Cd$_3$HgSSe$_3$ in Pm, monoclinic / r2SCAN meta-GGA / mean electron mass: 0.07 m_e
Ca2NCl in R-3m, +4.5% shear strain between [1-100] and [11-20] / TPSS (remark: doubtful) / hole mass (harmonic mean over directions): 2.227 m_e